Relaxed structures from a DFT study of these cases:
- a Ga vacancy with added 2 H near the interface of Al2O3 on GaN(0001)
- a Ga vacancy near the interface of Al2O3 on GaN(0001)

They can include metastable forms and reference structures, such as a clean host or a free molecule. Learned potentials proposed many of the starting structures, and made any amorphous part.

A periodic cell (Al52Ga74H6N75O79, charge +1), relaxed in r2SCAN:
286
Lattice="11.4785 0 0 -0.4415 11.47 0 -0.3313 -0.3754 23.6772" pbc="T T T"
N 7.86 5.503 0.044
N 0.792 10.096 0.037
N 8.739 2.465 0.108
N 2.525 4.012 0.086
N 10.951 4.795 0.115
N 6.539 0.182 0.228
N 0.335 1.696 0.186
N 4.749 6.27 0.162
N 1.684 7.071 0.248
N 6.964 8.56 0.152
N 3.906 9.373 0.186
N 10.044 7.839 0.293
N 9.151 10.894 0.285
Ga 5.157 1.492 0.666
Ga 2.158 2.201 0.693
Ga 7.353 3.744 0.665
Ga 4.31 4.479 0.743
Ga 2.543 10.634 0.733
Ga 8.3 0.741 0.841
Ga 10.474 3.02 0.754
Ga 1.22 5.252 0.788
Ga 9.576 6.012 0.793
Ga 6.553 6.758 0.763
Ga 3.483 7.581 0.803
Ga 0.342 8.367 0.823
Ga 5.67 9.837 0.813
Ga 10.964 11.345 0.786
Ga 8.684 9.09 0.879
N 5.189 1.455 2.663
N 2.114 2.215 2.669
N 10.505 2.985 2.714
N 7.399 3.741 2.675
N 4.31 4.503 2.712
N 1.23 5.277 2.737
N 6.533 6.8 2.729
N 3.441 7.575 2.747
N 2.544 10.636 2.704
N 10.957 11.389 2.736
N 8.291 0.706 2.774
N 9.615 6.028 2.75
N 0.358 8.344 2.764
N 8.727 9.103 2.807
N 5.655 9.87 2.756
Ga 3.436 0.951 3.331
Ga 0.357 1.712 3.347
Ga 5.644 3.229 3.325
Ga 2.551 3.989 3.349
Ga 4.767 6.286 3.347
Ga 6.512 0.199 3.359
Ga 8.732 2.498 3.361
Ga 10.945 4.761 3.375
Ga 7.844 5.511 3.351
Ga 1.678 7.056 3.379
Ga 10.064 7.814 3.38
Ga 6.96 8.581 3.395
Ga 3.875 9.371 3.354
Ga 0.8 10.126 3.391
Ga 9.183 10.898 3.386
N 6.524 0.2 5.313
N 3.43 0.961 5.294
N 0.353 1.714 5.309
N 8.746 2.487 5.322
N 5.647 3.245 5.291
N 2.544 4.002 5.312
N 10.946 4.764 5.331
N 7.852 5.533 5.307
N 4.765 6.307 5.305
N 1.67 7.059 5.332
N 10.069 7.822 5.337
N 6.972 8.604 5.342
N 3.876 9.376 5.307
N 0.791 10.125 5.342
N 9.189 10.899 5.337
Ga 5.191 1.469 5.941
Ga 7.411 3.756 5.946
Ga 4.315 4.521 5.924
Ga 6.534 6.813 5.945
Ga 3.439 7.591 5.936
Ga -0.086 -0.059 5.977
Ga 8.294 0.7 5.956
Ga 2.107 2.223 5.969
Ga 10.513 2.982 5.976
Ga 1.225 5.277 5.977
Ga 9.613 6.037 5.957
Ga 0.352 8.338 5.974
Ga 8.75 9.111 5.963
Ga 5.64 9.889 5.951
Ga 2.559 10.654 5.954
N -0.065 -0.067 7.93
N 8.307 0.684 7.91
N 5.189 1.474 7.888
N 2.105 2.226 7.932
N 10.527 2.971 7.939
N 7.425 3.756 7.894
N 4.316 4.535 7.87
N 1.219 5.273 7.941
N 9.615 6.035 7.907
N 6.552 6.831 7.892
N 3.446 7.601 7.879
N 0.363 8.334 7.938
N 8.781 9.107 7.914
N 5.646 9.9 7.899
N 2.561 10.66 7.9
Ga 8.747 2.469 8.541
Ga 5.645 3.258 8.499
Ga 4.776 6.324 8.492
Ga 6.992 8.633 8.514
Ga 3.879 9.384 8.538
Ga 6.525 0.222 8.551
Ga 3.439 0.964 8.581
Ga 0.361 1.694 8.636
Ga 2.574 4.006 8.557
Ga 10.915 4.766 8.587
Ga 7.852 5.541 8.56
Ga 1.699 7.067 8.573
Ga 10.079 7.799 8.562
Ga 0.816 10.121 8.555
Ga 9.211 10.895 8.576
N 5.638 3.288 10.418
N 4.8 6.347 10.411
N 7.002 8.688 10.441
N 6.502 0.271 10.494
N 3.421 0.985 10.53
N 8.748 2.471 10.475
N 2.601 4.008 10.516
N 7.812 5.543 10.514
N 1.823 6.965 10.48
N 9.975 7.725 10.505
N 3.87 9.409 10.479
N 0.872 10.183 10.495
N 9.241 10.902 10.52
N 0.359 1.667 10.628
N 10.877 4.765 10.558
H 10.875 7.934 10.94
H 0.729 9.246 10.877
Ga 7.394 3.738 11.062
Ga 4.377 4.588 11.085
Ga 1.207 5.278 11.053
Ga 6.528 6.897 11.092
Ga 3.479 7.632 11.123
Ga 8.764 9.146 11.125
Ga 5.651 9.943 11.066
Ga 8.291 0.693 11.176
Ga 5.168 1.56 11.171
Ga 2.127 2.253 11.243
Ga 10.48 2.951 11.159
Ga 2.596 10.684 11.224
Ga -0.063 -0.153 11.316
Ga 9.523 5.997 11.325
H 8.334 0.605 12.706
O 6.636 7.401 12.842
O 4.826 1.966 12.927
O 7.325 3.383 12.876
O 4.783 4.795 12.912
O 1.091 5.053 12.864
O 3.915 7.502 12.895
O 9.107 8.975 12.922
O 5.372 9.983 12.876
O 1.834 2.49 13.076
O 10.382 3.019 13.078
O 9.026 6.103 13.144
O -0.192 10.758 13.071
O 2.601 10.891 13.09
O 0.18 7.848 13.45
Al 8.197 7.685 13.704
Al 5.61 3.327 13.755
Al 0.477 3.627 13.83
Al 5.335 8.364 13.826
Al 8.721 2.899 13.899
Al 4.026 6.062 13.944
Al 4.202 10.861 13.933
Al 0.826 6.387 14.012
Al 10.665 9.232 14.023
Al 1.16 11.236 14.321
Al 2.814 2.467 14.582
O 8.645 1.316 14.737
O -0.315 5.185 14.845
O 2.444 6.168 14.795
Al 9.309 5.71 14.947
O 6.972 8.621 14.871
O 5.513 0.468 15.004
O 4.122 3.64 15.002
O 4.26 9.402 14.969
O 0.38 0.874 15.12
O 5.106 6.857 15.056
O 9.516 7.567 15.143
O 3.007 0.809 15.242
O 6.643 2.963 15.229
O 8.965 3.988 15.215
O 9.477 10.226 15.204
O 0.766 9.784 15.289
Al 10.134 0.491 15.367
O 1.344 3.197 15.408
Al 7.015 1.156 15.586
O 7.5 5.9 15.703
Al 7.992 9.626 15.949
Al 6.509 7.312 16.147
Al 7.447 4.191 16.326
Al 4.483 0.842 16.497
Al 2.405 6.477 16.538
O 7.27 11.089 16.546
Al 0.601 1.965 16.643
Al -0.176 5.011 16.64
Al 4.345 3.975 16.742
Al 4.052 9.143 16.658
O 10.316 1.378 16.872
O 0.744 6.414 16.94
O 2.557 8.212 16.854
Al 0.987 9.17 16.899
O 9.723 5.794 16.992
Al 9.601 7.583 17.037
O 7.958 8.28 17.124
O 6.138 1.419 17.201
O 3.812 2.377 17.278
O 5.917 4.503 17.398
O 3.243 5.22 17.448
O 5.307 8.04 17.354
O 10.782 8.869 17.425
O 3.954 10.747 17.448
O -0.077 3.508 17.538
O 8.492 3.79 17.803
Al 9.57 2.44 18.04
Al 7.149 0.355 18.071
O 1.507 1.392 18.118
O 1.562 9.869 18.498
Al 9.054 5.336 18.711
O 8.482 1.176 18.775
Al 3.282 2.32 18.96
O 9.696 7.216 19.016
Al 5.062 7.673 19.07
Al 10.268 9.29 19.104
Al 1.52 -0.014 19.219
Al 5.883 4.633 19.217
O 5.897 10.779 19.236
Al 4.08 10.653 19.349
O -0.635 11.008 19.307
Al 0.295 3.448 19.41
O 2.116 3.673 19.356
Al 2.918 5.317 19.382
O 3.74 8.81 19.438
O 8.681 10.11 19.364
O 10.556 2.172 19.534
O 10.693 4.941 19.496
O 4.643 6.01 19.459
O 1.671 6.642 19.477
O 3.39 0.611 19.607
Al 9.852 0.481 19.684
O 4.79 3.269 19.681
O 7.527 5.206 19.718
Al 1.936 8.445 19.656
Al -0.196 6.662 19.818
O 6.492 8.084 19.943
Al 7.106 9.677 19.857
O 0.108 8.504 20.084
O 1.569 -0.268 21.147
O 0.53 3.604 21.331
O 3.033 5.132 21.313
O 3.976 10.629 21.326
O 9.313 0.623 21.421
O 6.718 2.076 21.358
Al 5.227 2.936 21.547
O 5.802 4.764 21.54
O 2.031 8.658 21.479
O 3.4 2.287 21.57
O 8.952 3.856 21.587
Al 7.597 5.132 21.645
O 10.79 6.326 21.569
O 7.23 9.757 21.633
Al 3.163 0.461 21.668
O 8.019 6.92 21.735
O 4.826 7.647 21.754
O 10.022 9.265 21.753
Al 0.465 9.596 21.756
Al 8.341 2.129 21.888
Al 2.229 3.639 21.87
Al 10.601 4.524 21.895
Al 6.627 8.069 21.881
Al 4.474 5.898 21.965
Al 3.661 9.01 22
Al 9.628 7.528 22.138
Al 8.753 10.473 22.139
H -0.015 1.3 22.842
H 6.241 -0.218 22.883
H 1.347 6.723 22.904
N 3.092 0.517 23.654
N 5.259 2.871 23.658

A periodic cell (Al52Ga74H6N75O79, charge +2, net moment 1 μB), relaxed in r2SCAN:
286
Lattice="11.4785 0 0 -0.4415 11.47 0 -0.3313 -0.3754 23.6772" pbc="T T T"
N 7.861 5.503 0.046
N 0.793 10.094 0.038
N 8.738 2.466 0.107
N 2.525 4.01 0.081
N 10.95 4.795 0.112
N 6.539 0.181 0.226
N 0.335 1.695 0.183
N 4.751 6.268 0.161
N 1.685 7.07 0.247
N 6.965 8.559 0.153
N 3.907 9.371 0.185
N 10.044 7.84 0.295
N 9.151 10.896 0.283
Ga 5.155 1.49 0.662
Ga 2.157 2.2 0.687
Ga 10.474 3.021 0.749
Ga 7.351 3.745 0.662
Ga 4.308 4.478 0.739
Ga 2.542 10.632 0.73
Ga 8.299 0.742 0.837
Ga 1.22 5.251 0.783
Ga 9.577 6.013 0.791
Ga 6.552 6.758 0.761
Ga 3.483 7.58 0.801
Ga 0.341 8.366 0.821
Ga 5.669 9.837 0.81
Ga 10.964 11.345 0.783
Ga 8.684 9.092 0.877
N 5.189 1.452 2.661
N 2.115 2.211 2.665
N 10.506 2.983 2.71
N 7.4 3.739 2.672
N 4.31 4.5 2.707
N 1.231 5.274 2.734
N 9.617 6.026 2.749
N 6.534 6.798 2.727
N 3.442 7.571 2.746
N 2.544 10.632 2.704
N 10.958 11.386 2.734
N 8.291 0.704 2.771
N 0.359 8.341 2.764
N 8.728 9.101 2.806
N 5.655 9.867 2.753
Ga 3.437 0.945 3.331
Ga 0.358 1.709 3.348
Ga 5.647 3.223 3.324
Ga 2.554 3.982 3.348
Ga 4.77 6.279 3.347
Ga 6.515 0.195 3.36
Ga 8.735 2.494 3.361
Ga 10.948 4.756 3.375
Ga 7.848 5.507 3.351
Ga 1.679 7.052 3.383
Ga 10.066 7.812 3.381
Ga 6.963 8.577 3.396
Ga 3.878 9.366 3.356
Ga 0.801 10.122 3.392
Ga 9.185 10.895 3.387
N 6.524 0.198 5.31
N 3.429 0.957 5.291
N 0.353 1.713 5.308
N 8.747 2.485 5.319
N 5.647 3.242 5.287
N 2.545 3.998 5.308
N 10.946 4.762 5.328
N 7.854 5.532 5.303
N 4.767 6.304 5.301
N 1.67 7.057 5.335
N 10.068 7.822 5.335
N 6.972 8.603 5.34
N 3.876 9.374 5.307
N 0.79 10.123 5.341
N 9.189 10.898 5.335
Ga 5.189 1.468 5.943
Ga 7.41 3.755 5.947
Ga 4.315 4.518 5.925
Ga 6.534 6.812 5.948
Ga 3.442 7.587 5.936
Ga 11.391 -0.058 5.981
Ga 8.292 0.7 5.96
Ga 2.106 2.221 5.972
Ga 10.512 2.982 5.979
Ga 1.226 5.272 5.975
Ga 9.613 6.038 5.96
Ga 0.349 8.339 5.976
Ga 8.748 9.112 5.968
Ga 5.639 9.888 5.955
Ga 2.556 10.652 5.958
N -0.069 -0.066 7.93
N 8.304 0.685 7.909
N 5.186 1.473 7.885
N 2.103 2.225 7.93
N 10.526 2.972 7.937
N 7.423 3.756 7.891
N 4.315 4.535 7.867
N 1.218 5.272 7.938
N 9.614 6.036 7.906
N 6.551 6.831 7.888
N 3.444 7.6 7.878
N 0.357 8.336 7.943
N 8.775 9.108 7.914
N 5.641 9.899 7.899
N 2.556 10.659 7.9
Ga 8.747 2.467 8.544
Ga 5.645 3.256 8.503
Ga 4.779 6.322 8.492
Ga 1.694 7.068 8.525
Ga 6.99 8.632 8.518
Ga 3.875 9.384 8.54
Ga 6.523 0.22 8.554
Ga 3.437 0.961 8.583
Ga 0.359 1.693 8.639
Ga 2.574 4.001 8.556
Ga 10.912 4.766 8.587
Ga 7.852 5.54 8.562
Ga 10.073 7.801 8.563
Ga 0.811 10.123 8.559
Ga 9.209 10.894 8.58
N 5.637 3.287 10.418
N 4.793 6.35 10.411
N 6.994 8.687 10.443
N 6.498 0.272 10.494
N 3.419 0.984 10.53
N 8.746 2.469 10.475
N 2.599 4.011 10.514
N 7.811 5.542 10.514
N 1.867 6.919 10.464
N 9.967 7.724 10.506
N 3.865 9.413 10.479
N 0.868 10.187 10.498
N 9.236 10.902 10.522
N 0.357 1.669 10.627
N 10.871 4.763 10.557
H 0.711 9.262 10.896
H 10.856 7.949 10.952
Ga 7.391 3.735 11.061
Ga 4.381 4.585 11.084
Ga 1.195 5.226 11.062
Ga 6.528 6.888 11.092
Ga 3.531 7.644 11.133
Ga 8.756 9.146 11.126
Ga 5.651 9.947 11.069
Ga 8.288 0.692 11.179
Ga 5.166 1.559 11.172
Ga 2.13 2.249 11.238
Ga 10.475 2.946 11.162
Ga 2.597 10.687 11.224
Ga -0.068 -0.149 11.319
Ga 9.515 5.992 11.321
H 8.323 0.602 12.709
O 6.635 7.402 12.842
O 4.817 1.968 12.928
O 7.324 3.382 12.874
O 4.788 4.798 12.91
O 1.082 5.058 12.872
O 3.912 7.51 12.909
O 9.114 8.969 12.922
O 5.368 9.987 12.877
O 1.832 2.49 13.069
O 10.382 3.015 13.08
O 9.038 6.108 13.145
O -0.196 10.754 13.074
O 2.598 10.882 13.089
O 0.199 7.858 13.458
Al 8.194 7.683 13.706
Al 5.611 3.328 13.755
Al 0.476 3.62 13.833
Al 5.337 8.371 13.832
Al 8.718 2.902 13.902
Al 4.036 6.062 13.946
Al 4.2 10.868 13.936
Al 0.832 6.377 14.038
Al 10.646 9.237 14.04
Al 1.165 11.225 14.316
Al 2.822 2.457 14.57
O 8.647 1.317 14.737
O 2.454 6.165 14.796
O -0.312 5.18 14.853
Al 9.313 5.712 14.95
O 6.976 8.624 14.871
O 5.519 0.475 15.002
O 4.121 3.639 14.997
O 4.266 9.41 14.973
O 0.392 0.848 15.144
O 5.11 6.86 15.062
O 9.531 7.575 15.14
O 3.016 0.796 15.232
O 6.646 2.967 15.227
O 8.965 3.992 15.215
O 9.473 10.232 15.21
O 0.755 9.756 15.277
Al 10.135 0.497 15.375
O 1.347 3.18 15.4
Al 7.018 1.161 15.587
O 7.509 5.91 15.7
Al 7.987 9.633 15.953
Al 6.512 7.316 16.151
Al 7.447 4.197 16.322
Al 4.488 0.845 16.497
Al 2.418 6.485 16.537
Al -0.169 5.031 16.65
O 7.27 11.095 16.55
Al 0.608 1.974 16.651
Al 4.341 3.975 16.737
Al 4.062 9.152 16.662
O 10.317 1.409 16.866
O 0.744 6.453 16.902
O 2.57 8.218 16.852
Al 0.987 9.147 16.901
O 9.728 5.802 16.997
Al 9.602 7.59 17.037
O 7.959 8.284 17.123
O 6.139 1.427 17.201
O 3.808 2.377 17.272
O 5.913 4.511 17.389
O 3.234 5.216 17.449
O 5.312 8.044 17.358
O 10.777 8.877 17.426
O -0.047 3.53 17.544
O 3.959 10.753 17.453
O 8.489 3.8 17.803
Al 9.556 2.445 18.045
Al 7.144 0.361 18.074
O 1.513 1.4 18.127
O 1.56 9.865 18.494
Al 9.052 5.344 18.713
O 8.481 1.178 18.777
Al 3.27 2.315 18.95
O 9.696 7.22 19.02
Al 5.064 7.674 19.072
Al 10.268 9.296 19.105
Al 1.522 -0.017 19.218
Al 5.88 4.634 19.206
O 5.898 10.783 19.24
O -0.635 11.014 19.303
Al 0.295 3.452 19.411
O 2.119 3.673 19.372
Al 2.916 5.319 19.383
O 3.741 8.812 19.444
O 8.683 10.114 19.376
Al 4.083 10.655 19.351
O 10.553 2.179 19.529
O 10.688 4.944 19.508
O 4.641 6.011 19.46
O 1.664 6.643 19.466
O 3.389 0.61 19.611
Al 9.853 0.486 19.685
O 4.79 3.269 19.675
O 7.521 5.21 19.716
Al 1.936 8.446 19.656
Al -0.199 6.667 19.825
O 6.494 8.086 19.945
Al 7.105 9.68 19.859
O 0.107 8.51 20.088
O 1.57 -0.272 21.147
O 0.526 3.6 21.334
O 3.028 5.139 21.315
O 3.978 10.63 21.331
O 9.316 0.628 21.423
O 6.714 2.071 21.361
Al 5.224 2.936 21.532
O 5.8 4.761 21.545
O 2.031 8.652 21.481
O 3.404 2.286 21.575
O 8.947 3.857 21.587
Al 7.594 5.132 21.634
O 10.793 6.331 21.576
O 7.228 9.759 21.637
Al 3.164 0.461 21.66
O 8.018 6.918 21.738
O 4.828 7.646 21.758
O 10.023 9.266 21.759
Al 0.466 9.593 21.753
Al 8.34 2.13 21.882
Al 2.229 3.639 21.855
Al 10.598 4.526 21.883
Al 6.628 8.068 21.877
Al 4.475 5.898 21.958
Al 3.662 9.008 21.994
Al 9.626 7.53 22.137
Al 8.753 10.475 22.134
H -0.016 1.299 22.838
H 6.239 -0.219 22.88
H 1.348 6.723 22.903
N 3.092 0.514 23.654
N 5.259 2.869 23.658

A periodic cell (Al52Ga74H6N75O79, charge +1), relaxed in r2SCAN:
286
Lattice="11.4785 0 0 -0.4415 11.47 0 -0.3313 -0.3754 23.6772" pbc="T T T"
N 7.851 5.492 0.043
N 0.788 10.081 0.034
N 8.734 2.453 0.112
N 2.521 4.006 0.071
N 10.944 4.783 0.118
N 6.532 0.169 0.227
N 0.331 1.685 0.185
N 4.739 6.261 0.17
N 6.954 8.549 0.152
N 3.895 9.36 0.188
N 1.677 7.06 0.253
N 10.033 7.829 0.304
N 9.146 10.884 0.287
Ga 5.153 1.479 0.668
Ga 2.153 2.195 0.69
Ga 7.349 3.732 0.674
Ga 4.304 4.464 0.748
Ga 2.537 10.624 0.739
Ga 8.292 0.73 0.848
Ga 10.47 3.007 0.762
Ga 1.216 5.24 0.792
Ga 9.569 5.998 0.801
Ga 6.547 6.745 0.771
Ga 3.473 7.568 0.818
Ga 0.335 8.353 0.831
Ga 5.661 9.825 0.819
Ga 10.96 11.335 0.789
Ga 8.674 9.081 0.888
N 5.183 1.444 2.66
N 2.11 2.206 2.665
N 10.5 2.974 2.716
N 7.393 3.731 2.675
N 4.305 4.491 2.713
N 1.226 5.265 2.738
N 6.528 6.788 2.733
N 2.539 10.625 2.705
N 10.952 11.377 2.733
N 8.284 0.695 2.775
N 9.61 6.015 2.753
N 3.436 7.563 2.756
N 0.353 8.331 2.767
N 8.72 9.092 2.809
N 5.647 9.857 2.758
Ga 3.43 0.941 3.332
Ga 0.353 1.701 3.348
Ga 5.638 3.217 3.329
Ga 6.506 0.187 3.362
Ga 8.727 2.486 3.365
Ga 2.547 3.978 3.354
Ga 10.942 4.749 3.379
Ga 7.84 5.499 3.357
Ga 4.762 6.272 3.356
Ga 1.672 7.044 3.389
Ga 10.057 7.803 3.382
Ga 6.954 8.569 3.401
Ga 3.87 9.358 3.362
Ga 0.793 10.114 3.392
Ga 9.177 10.887 3.386
N 6.517 0.188 5.313
N 3.422 0.947 5.295
N 0.349 1.704 5.309
N 8.741 2.477 5.322
N 5.642 3.232 5.293
N 2.541 3.989 5.315
N 10.945 4.754 5.334
N 7.851 5.523 5.312
N 4.763 6.294 5.312
N 1.667 7.046 5.341
N 10.064 7.812 5.336
N 6.968 8.593 5.345
N 3.872 9.361 5.314
N 0.784 10.113 5.338
N 9.182 10.888 5.332
Ga 5.185 1.453 5.941
Ga 7.407 3.744 5.946
Ga 4.313 4.505 5.928
Ga 6.535 6.802 5.949
Ga 3.438 7.574 5.943
Ga 11.385 -0.072 5.969
Ga 8.289 0.688 5.954
Ga 2.103 2.21 5.972
Ga 10.509 2.971 5.975
Ga 1.225 5.262 5.981
Ga 9.616 6.028 5.959
Ga 0.345 8.328 5.974
Ga 8.749 9.101 5.963
Ga 5.638 9.876 5.953
Ga 2.55 10.636 5.951
N -0.083 -0.072 7.918
N 8.297 0.679 7.906
N 5.176 1.459 7.887
N 2.098 2.217 7.936
N 10.521 2.966 7.938
N 7.416 3.751 7.895
N 4.31 4.523 7.875
N 9.617 6.024 7.909
N 6.553 6.826 7.894
N 3.438 7.586 7.895
N 0.352 8.328 7.937
N 8.773 9.106 7.911
N 5.642 9.889 7.902
N 2.55 10.643 7.894
N 1.22 5.27 7.952
Ga 6.519 0.214 8.544
Ga 8.738 2.461 8.532
Ga 5.637 3.242 8.495
Ga 4.782 6.31 8.488
Ga 1.688 7.062 8.541
Ga 6.994 8.628 8.514
Ga 3.873 9.379 8.531
Ga 3.424 0.945 8.576
Ga 0.35 1.68 8.623
Ga 2.568 3.995 8.559
Ga 10.916 4.756 8.587
Ga 7.851 5.534 8.555
Ga 10.069 7.798 8.587
Ga 0.794 10.117 8.569
Ga 9.199 10.891 8.571
N 5.631 3.261 10.417
N 4.804 6.335 10.412
N 7.003 8.689 10.447
N 6.5 0.265 10.489
N 3.408 0.958 10.529
N 8.737 2.459 10.467
N 2.592 4.012 10.531
N 7.808 5.527 10.518
N 1.765 7.014 10.526
N 9.929 7.714 10.489
N 3.872 9.402 10.476
N 0.856 10.251 10.459
N 9.225 10.901 10.525
N 0.345 1.66 10.614
N 10.889 4.748 10.569
H 1.077 7.718 10.807
Ga 10.461 2.93 11.142
Ga 7.387 3.714 11.053
Ga 4.39 4.566 11.062
Ga 1.214 5.24 11.097
Ga 6.539 6.89 11.081
Ga 3.536 7.62 11.093
Ga 8.817 9.128 11.113
Ga 5.652 9.95 11.061
Ga 8.286 0.682 11.174
Ga 5.161 1.528 11.159
Ga 2.119 2.231 11.207
Ga 2.552 10.632 11.22
Ga 9.535 6.005 11.283
Ga -0.506 11.27 11.302
H -0.09 7.62 12.621
H 8.321 0.615 12.706
O 6.66 7.423 12.839
O 4.809 1.9 12.933
O 7.306 3.339 12.87
O 4.834 4.761 12.899
O 1.051 5.095 12.922
O 3.975 7.535 12.871
O 9.172 8.976 12.945
O 5.381 10.025 12.879
O 1.812 2.473 13.045
O 10.359 2.965 13.069
O 9.049 6.128 13.135
O -0.208 10.749 13.1
O 2.581 10.862 13.095
O 0.231 7.795 13.516
Al 5.599 3.274 13.746
Al 8.214 7.702 13.693
Al 0.451 3.59 13.795
Al 5.362 8.414 13.815
Al 8.702 2.872 13.885
Al 4.148 6.081 13.871
Al 4.193 10.902 13.923
Al 10.611 9.317 14.116
Al 0.872 6.279 14.292
Al 1.158 11.217 14.321
Al 2.807 2.438 14.539
O 2.609 6.114 14.724
O 8.623 1.308 14.759
O -0.401 5.04 14.812
Al 9.29 5.686 14.917
O 6.999 8.65 14.869
O 5.502 0.473 15.035
O 4.121 3.572 14.993
O 5.155 6.88 15.047
O 4.271 9.426 14.966
O 9.554 7.569 15.14
O 0.392 0.834 15.179
O 3.001 0.784 15.231
O 6.612 2.955 15.24
O 8.889 3.986 15.192
O 0.722 9.717 15.26
O 9.463 10.268 15.271
Al 10.131 0.543 15.395
O 1.346 3.179 15.368
Al 6.996 1.169 15.611
O 7.537 5.929 15.762
Al 7.966 9.661 15.976
Al 6.527 7.339 16.15
Al 7.414 4.195 16.318
O 0.789 6.509 16.331
Al 2.535 6.507 16.438
Al 4.464 0.853 16.511
Al -0.135 5.028 16.591
O 7.235 11.103 16.577
Al 0.624 2.007 16.659
Al 4.314 3.948 16.724
Al 4.078 9.174 16.658
O 10.306 1.52 16.845
O 2.589 8.22 16.846
Al 0.992 9.138 16.886
O 9.813 5.813 17.027
Al 9.587 7.585 17.018
O 7.963 8.302 17.125
O 6.117 1.442 17.23
O 3.778 2.37 17.302
O 5.882 4.499 17.385
O 3.188 5.207 17.416
O 5.317 8.054 17.352
O 10.806 8.813 17.441
O 3.952 10.758 17.463
O 0.081 3.605 17.555
O 8.485 3.823 17.792
Al 7.104 0.359 18.098
O 1.481 1.389 18.133
Al 9.49 2.439 18.07
O 1.55 9.859 18.478
Al 9.049 5.349 18.725
O 8.461 1.161 18.784
Al 3.306 2.322 19.006
O 9.665 7.224 19.042
Al 5.054 7.67 19.069
Al 10.252 9.275 19.111
Al 1.511 -0.023 19.213
Al 5.868 4.632 19.211
O 1.596 6.636 19.337
O 5.88 10.769 19.258
O -0.649 11.001 19.284
Al 0.298 3.458 19.409
O 2.134 3.67 19.393
Al 2.892 5.326 19.364
O 4.615 6.005 19.414
O 3.721 8.796 19.421
O 8.669 10.107 19.355
Al 4.064 10.64 19.368
O 10.537 2.189 19.505
O 10.672 4.945 19.52
O 3.379 0.599 19.611
Al 1.916 8.44 19.639
Al 9.848 0.477 19.688
O 4.808 3.255 19.688
O 7.51 5.203 19.716
Al -0.242 6.667 19.857
O 6.484 8.075 19.94
Al 7.1 9.668 19.864
O 0.098 8.501 20.091
O 1.56 -0.293 21.137
O 0.517 3.599 21.325
O 2.998 5.174 21.297
O 3.953 10.607 21.325
O 9.315 0.617 21.418
O 6.721 2.068 21.352
O 5.78 4.767 21.536
O 2.024 8.616 21.463
O 3.393 2.284 21.553
Al 5.233 2.928 21.565
O 8.94 3.849 21.586
O 10.782 6.326 21.592
O 7.227 9.748 21.635
Al 3.148 0.451 21.675
Al 7.582 5.123 21.657
O 8.008 6.91 21.735
O 4.816 7.636 21.743
O 10.01 9.255 21.75
Al 0.46 9.576 21.765
Al 8.338 2.123 21.901
Al 2.222 3.648 21.852
Al 10.589 4.514 21.905
Al 6.617 8.059 21.89
Al 4.454 5.894 21.984
Al 3.645 8.989 22.01
Al 8.748 10.467 22.147
Al 9.609 7.524 22.159
H -0.022 1.291 22.84
H 6.238 -0.234 22.883
H 1.345 6.713 22.91
N 3.084 0.508 23.649
N 5.253 2.861 23.653
